DFT (PBEsol) predicts that Ge2Mg2SSe2Te3 (Cm, no. 8) has a ΔHf of -0.39 eV/atom.
DFT (PBEsol) predicts that a P-on-S substitution (P_S) in Ag2BaSSiTe3 (P1, no. 1) (1 in every 4 substituted) has a unit-cell edge length a of 6.411 Å, a unit cell dimension b of 6.705 Å, a c of 6.818 Å, a d_avg (doped site to nearest atom) of 2.168 Å and a per-atom volume change ΔV/V0 of 0.302 %.